First-principles data

Q: What does rev-vdW-DF2 give for Ti_Cr (14-fold site) in delta-chromium metal (1/32 substitution)?
A: The average DOS within approximately ±0.4 eV of the Fermi level is 0.848 states/eV per atom.

Task: estimate the vdW-DF3-opt2 result for Sn₃ZnAg₄Sr₂ [P-4m2, no. 115].
Answer: average DOS within approximately ±0.4 eV of the Fermi level 0.458 states/eV per atom

Q: What does r²SCAN give for Ge_Si in Ga₃Sc₄Si [Pmm2, no. 25] (1/4 substitution)?
A: The average DOS within approximately ±0.4 eV of the Fermi level is 0.667 states/eV per atom.

Task: estimate the HSE12s result for V_C⁰ (site 3 of 3) in Mo₄Ti₃HfC₈ [P2/m, no. 10] (supercell of 32 atoms).
Answer: average DOS within approximately ±0.4 eV of the Fermi level 0.263 states/eV per atom

Task: estimate the r2SCAN+rVV10 result for AgMg₇Si₄ [Cm, no. 8] (middle impurity pair).
Answer: average DOS within approximately ±0.4 eV of the Fermi level 0.266 states/eV per atom

Q: What does optB86b-vdW give for WMo2ReSe8 [Pm]?
A: The average DOS within approximately ±0.4 eV of the Fermi level is 0.490 states/eV per atom.

Q: What does MS-PBEl give for RuLaK₂O₆ [Fm-3m, no. 225]?
A: The average DOS within approximately ±0.4 eV of the Fermi level is 0.491 states/eV per atom.

Task: estimate the HSE result for V_Au⁰ in InAuPd₂ [P4/mmm, no. 123] (supercell of 32 atoms).
Answer: average DOS within approximately ±0.4 eV of the Fermi level 0.194 states/eV per atom

Task: estimate the HISS+SOC result for Nb_W⁰ in CrWNb₂C₂ [P4mm, no. 99] (supercell of 24 atoms).
Answer: average DOS within approximately ±0.4 eV of the Fermi level 0.362 states/eV per atom

Q: What does HSE12 give for In_Au in AuIrHf₄ [P4/mmm, no. 123] (25% In doping)?
A: The average DOS within approximately ±0.4 eV of the Fermi level is 0.361 states/eV per atom.

Q: What does HSEsol give for Bi_Sn (site 2 of 2) in Sn₃Mg [I4/mmm, no. 139] (1/24 substitution)?
A: The average DOS within approximately ±0.4 eV of the Fermi level is 0.441 states/eV per atom.

Task: estimate the HSE03 result for Li_Nb in A15 Nb₃Te (16.7% Li doping).
Answer: average DOS within approximately ±0.4 eV of the Fermi level 0.542 states/eV per atom

Task: estimate the SCAN result for Zn_Pt (next to 4 Fe and 8 Pd) in Pd₃Pt₂Fe₃ [P-4m2, no. 115] (12.5% Zn doping).
Answer: average DOS within approximately ±0.4 eV of the Fermi level 0.672 states/eV per atom, near-EF spin polarization -52.32 %, total spin magnetic moment of the cell 44.29 μ_B and largest atomic spin magnetic moment 3.282 μ_B

Task: estimate the r2SCAN+SOC result for Rh_Al⁰ in AlRh₂Nb [P4/mmm, no. 123] (supercell of 32 atoms).
Answer: average DOS within approximately ±0.4 eV of the Fermi level 0.634 states/eV per atom

Task: estimate the WC result for Ga_Ir in A15 IrNb₃ (1/8 substitution).
Answer: average DOS within approximately ±0.4 eV of the Fermi level 0.803 states/eV per atom

Q: What does r²SCAN give for F_N (site 2 of 3) in MoNb₂N₃ [P-6m2, no. 187] (1/24 substitution)?
A: The average DOS within approximately ±0.4 eV of the Fermi level is 0.466 states/eV per atom.

Q: What does r²SCAN give for Zn substituting for Cu in Ni3CuAl6 [P3m1] (1 in 4)?
A: The average DOS within approximately ±0.4 eV of the Fermi level is 0.207 states/eV per atom.

Task: estimate the optB88-vdW result for Ir_Co (site 3 of 3) in Ni₂Co₅Mn₃ [P4/mmm, no. 123] (10% Ir doping) (remark: not the ground state).
Answer: average DOS within approximately ±0.4 eV of the Fermi level 1.451 states/eV per atom, near-EF spin polarization -3.21 %, total spin magnetic moment of the cell 17.14 μ_B and largest atomic spin magnetic moment 1.688 μ_B

Task: estimate the GGA-PBEsol result for AlGa₂Sr [Pnma, no. 62].
Answer: average DOS within approximately ±0.4 eV of the Fermi level 0.330 states/eV per atom, Voigt–Reuss–Hill shear modulus 39.40 GPa, Hill Young's modulus EH 95.41 GPa, Poisson's ratio from the Hill-averaged bulk and shear moduli 0.211, polycrystalline longitudinal sound velocity 4.768 km/s and aggregate shear-wave velocity VS 2.886 km/s

Task: estimate the HSEsol result for Seᵢ⁰ in AlSbSe₄ [C2/m, no. 12] (supercell of 36 atoms).
Answer: average DOS within approximately ±0.4 eV of the Fermi level 0.243 states/eV per atom

Q: What does rMS-RPBEl give for SnInPt₂Ba [P-1, no. 2]?
A: The average DOS within approximately ±0.4 eV of the Fermi level is 0.539 states/eV per atom.

Task: estimate the vdW-DF2 result for CoNbGe [Pnma, no. 62].
Answer: average DOS within approximately ±0.4 eV of the Fermi level 0.621 states/eV per atom

Task: estimate the r²SCAN result for Zr₃Ni₂Ge₄ [C2/m, no. 12].
Answer: average DOS within approximately ±0.4 eV of the Fermi level 0.470 states/eV per atom

Task: estimate the r2SCAN+SOC result for Bi_Si in InLa₂Si₂ [P4/mbm, no. 127] (1/12 substitution).
Answer: average DOS within approximately ±0.4 eV of the Fermi level 0.442 states/eV per atom

Q: What does LDA give for AgIrSc₂ [P4/mmm, no. 123]?
A: The average DOS within approximately ±0.4 eV of the Fermi level is 0.650 states/eV per atom.

Q: What does r²SCAN give for Mn_Fe in IrFe₃Sc₂ [R-3m, no. 166] (1/12 substitution)?
A: The average DOS within approximately ±0.4 eV of the Fermi level is 0.550 states/eV per atom, the near-EF spin polarization is -17.00 %, the total spin magnetic moment of the cell is 26.52 μ_B and the largest atomic spin magnetic moment is 3.255 μ_B.

Q: What does r2SCAN+rVV10 give for Ni3Ag3Sn2 [Pmm2]?
A: The average DOS within approximately ±0.4 eV of the Fermi level is 0.573 states/eV per atom.

Q: What does HISS give for Bi_Zr in Zr₂Al₄C₅ [R-3m, no. 166] (1/6 substitution)?
A: The average DOS within approximately ±0.4 eV of the Fermi level is 0.146 states/eV per atom.

Q: What does HSE12s give for V_P⁰ (site 2 of 3) in AlIn₆P₃As₄ [Cm, no. 8] (supercell of 42 atoms)?
A: The average DOS within approximately ±0.4 eV of the Fermi level is 0.310 states/eV per atom.

Task: estimate the r2SCAN+SOC result for HfZrMoN3 [P63mc].
Answer: average DOS within approximately ±0.4 eV of the Fermi level 0.461 states/eV per atom

Q: What does BEEF-vdW give for PtGe2 [Pnnm]?
A: The average DOS within approximately ±0.4 eV of the Fermi level is 0.394 states/eV per atom.

Task: estimate the r²SCAN result for Ta_Nb (next to 12 Co, 1 Nb and 3 Pt) in PtCo₈Nb₃ [P3m1, no. 156] (1/9 substitution) (remark: not the ground state).
Answer: average DOS within approximately ±0.4 eV of the Fermi level 1.078 states/eV per atom, near-EF spin polarization -30.02 %, total spin magnetic moment of the cell 40.91 μ_B and largest atomic spin magnetic moment 1.825 μ_B